crystal, space group, case, method, remark, result, lab value
CaCrOTe2, C2/m, "(100) slab, outermost layer Ca, subsurface OTe", r2SCAN, -, vertical relaxation of surface calcium (negative towards the centre of the slab) -0.51 Å, -
lead aluminate, Ama2, "(100) slab, outermost layer PbO, subsurface AlO, from the bulk band edges", r2SCAN, -, ionization potential (IP) 6.60 eV, -
Cu2MgGeTe4, I-42m, Al_Ge defect, r2SCAN+rVV10 with HSE06 band edges, -, (-/0) defect level above the top of the valence band 0.05 eV; (-/0) defect level below the bottom of the conduction band 0.83 eV, -
BaAg2SnSe4, I222, "H_i defect, growth conditions giving the lowest defect formation energy", r2SCAN+rVV10 with HSE06 band edges, -, formation energy at the VBM for charge state +1 1.81 eV; formation energy at the VBM for charge state 0 1.72 eV; formation energy at the VBM for charge state -1 1.76 eV; formation energy at the VBM for charge state -2 2.98 eV; formation energy at the VBM for charge state -3 3.79 eV, -
Ba4HfO6, R-3c, -, r2SCAN, -, enthalpy of formation -3.12 eV per atom, -
simple cubic elemental bismuth, -, "(111) slab, outermost layer Bi, subsurface Bi", r2SCAN+rVV10, -, electron work function 4.22 eV, Bi (R-3m): work function = 4.23 eV ((111) face)
Ag3BiCd2O6, C2/m, V_Bi defect, r2SCAN with HSE06 band edges, -, ZPL for capture of a valence-band hole (initial charge state 0) 0.49 eV; relaxation energy for hole capture in charge state 0 0.18 eV; photoluminescence peak energy for radiative recombination of a valence-band hole with the defect in charge state 0 0.32 eV; PL band width W(300 K) for hole capture by the 0 state 0.22 eV, -
Cs3Pr2PmS6, C2/m, "S vacancy, site 4i at 0.23 0 0.69", r2SCAN+rVV10 with HSE06 band edges, further charges may be stable, PL band width W(300 K) for hole capture by the +1 state 0.44 eV, -
cobalt tetraborate, Cmcm, "(100) slab, outermost layer O, subsurface B", r2SCAN+U, -, specific surface energy 0.91 J/m², -
AgCdAlTe3, Cm, "Li on Cd's site, in the growth that favours it most", r2SCAN+rVV10 with HSE06 band edges, further charges may be stable, formation energy at the VBM for charge state -1 0.54 eV, -
tetragonal bismuth(III) oxychloride, P4/nmm, N_O defect, r2SCAN+rVV10 with HSE06 band edges, -, emission FWHM at 300 K for electron capture in charge state 0 0.47 eV, -
AgBSe2, I-42d, "(102) surface, ending in Se over Ag2B2Se2, from the bulk band edges", r2SCAN, -, E_vac − E_CBM 3.33 eV, -
MgSn(BO3)2, R-3, N on O's site, HSE06, -, (-/0) defect level above the top of the valence band 3.23 eV; (-/0) defect level below the bottom of the conduction band 2.61 eV, -
chromium(III) metaphosphate, P2_1/c, "(010) slab, outermost layer O, subsurface PO, from the bulk band edges", r2SCAN+U, -, E_vac − E_CBM 4.77 eV, -
carborundum, -, "Br hopping between interstitial positions, 3C, 1+ charge state", HSE06, "r2SCAN's barrier changed by -0.31 eV from the smaller supercell to the larger, so it may not be converged in the cell's size; In r2SCAN a form with the displaced host atom further from the guest, or the host further rearranged, lies up to 0.4 eV below the lowest compact form; this method missed its lab check", 3D migration barrier 1.49 eV, -
Sc4AsS2, Cmcm, -, r2SCAN, -, volume per atom 19.2 Å^3/atom, -
tetragonal arsenic anhydride, -, "S_O defect, on the 8b lattice site at 0.02, 0.76, 0.67", r2SCAN with HSE06 band edges, -, unpaired-spin count for q = +1 1; unpaired-spin count for q = 0 0.00, -
La2AgP2O, C2/m, "V_La defect, Wyckoff position 4i (0.17, 0, 0.73), at the chemical potential limit that most favours the defect", r2SCAN with HSE06 band edges, further charges may be stable, defect formation energy with EF halfway between the VBM and CBM 2.45 eV, -
VB2O4, C2/c, "(010) slab, outermost layer VO2, subsurface 2 B", r2SCAN+U, -, vertical relaxation of surface oxygen (negative towards the centre of the slab) -0.06 Å; vertical relaxation of surface vanadium (negative towards the centre of the slab) -0.13 Å, -
ordered MoSe0.5S1.5, P3m1, small hole polaron, r2SCAN+rVV10, no self-trapped carrier was found, trapping energy E_trap 0.00 eV, -
Ca2PdO4, Pbam, Y_Ca defect, r2SCAN with HSE06 band edges, further charges may be stable, PL band width W(300 K) for hole capture by the 0 state 0.50 eV, -
Sr2NiO4, Fd-3m, "(311) surface, ending in 3 O over Ni", r2SCAN, -, electron work function 4.27 eV, -
stannite-type CZGeS, -, V_Zn defect, r2SCAN with HSE06 band edges, further charges may be stable, (2-/-) defect level above the top of the valence band 0.28 eV; (2-/-) defect level below the bottom of the conduction band 1.36 eV, -
SrGe7P12, R-3, "(11-20) slab, outermost layer a half-occupied layer of SrGe, subsurface P", r2SCAN, -, vertical relaxation of surface strontium (negative towards the centre of the slab) -0.75 Å; vertical relaxation of surface germanium (negative towards the centre of the slab) 0.01 Å, -